First-principles data

When hexagonal SrHfCu10 (space group P6/mmm) (+0.75% biaxial strain in the (10-10) plane) is calculated with PBEsol (remark: doubtful), the mean in-plane stress, positive in tension is 1.536 GPa.
We ran PBEsol on HfTiO4 (space group Pmn21) (-1.2% biaxial strain in the (010) plane) and found that its mean in-plane stress, positive in tension is -2.272 GPa.
We ran PBE on orthorhombic In3Sb (space group Pmm2) (-3.6% biaxial strain in the (100) plane, other dimensions held) and found that its mean in-plane stress, positive in tension is -3.655 GPa.
When tetragonal CsSnI2Br (space group P4/mmm) (+0.8% biaxial strain in the (001) plane) is calculated with revPBE, the mean in-plane stress, positive in tension is 0.291 GPa.
When orthorhombic La2BiSb3 (space group Aem2) (-2% biaxial strain in the (001) plane) is calculated with PBEsol, the mean in-plane stress, positive in tension is -2.550 GPa.
We ran PBE on Co3ZnSi5 (space group P3m1) (+2.4% biaxial strain in the (0001) plane) and found that its mean in-plane stress, positive in tension is 5.202 GPa.
When CeFeCoGe2 (space group I-4m2) (+2% biaxial strain in the (001) plane, other dimensions held) is calculated with PBEsol, the mean in-plane stress, positive in tension is 6.359 GPa.
When trigonal Sn2GeTe3 (space group P-3m1) (-2% biaxial strain in the (11-20) plane) is calculated with PBEsol, the mean in-plane stress, positive in tension is -1.917 GPa.
When wurtzite GaN (space group P63mc) (+2.4% biaxial strain in the (11-20) plane, other dimensions held) is calculated with PBEsol (remark: doubtful), the mean in-plane stress, positive in tension is 9.712 GPa.
We ran PBEsol on hexagonal ReMoO6 (space group P6/mmm) (+2% biaxial strain in the (10-10) plane) and found that its mean in-plane stress, positive in tension is 8.697 GPa.
We ran PET-OMAD-S (machine-learned potential) on monoclinic Sn2STe (space group Pm) (-0.75% biaxial strain in the (010) plane) and found that its mean in-plane stress, positive in tension is -0.468 GPa.
We ran r2SCAN on orthorhombic CaLaAuSi3 (space group Amm2) (-0.75% biaxial strain in the (001) plane) and found that its mean in-plane stress, positive in tension is -1.134 GPa.
We ran PBE on orthorhombic ZnGeN2 (space group Pna2_1) (-2.4% biaxial strain in the (001) plane) and found that its mean in-plane stress, positive in tension is -9.700 GPa.
When CaCu5-type SrCu5 (space group P6/mmm) (-2% biaxial strain in the (0001) plane) is calculated with PBEsol, the mean in-plane stress, positive in tension is -2.306 GPa.
We ran PBE on orthorhombic SrCuO2 (-1.5% biaxial strain in the (001) plane, other dimensions held) (remark: doubtful) and found that its mean in-plane stress, positive in tension is -3.521 GPa.
When B3 ZnO (+2% biaxial strain in the (111) plane, other dimensions held) is calculated with PBE, the mean in-plane stress, positive in tension is 5.659 GPa.